Computed values

Q: What does MACE-MPA-0+D3(BJ) (machine-learned potential) give for InAl$_4$PSb$_4$ [I$\bar{4}$]?
A: The arithmetic mean of the Voigt and Reuss shear moduli is 25.45 GPa, the modulus of elasticity (Hill average) is 66.80 GPa, the elastic tensor component C$_{11}$ is 87.94 GPa, the elastic tensor component C$_{12}$ is 42.95 GPa, the elastic tensor component C$_{13}$ is 48.55 GPa and the elastic tensor component C$_{33}$ is 78.19 GPa.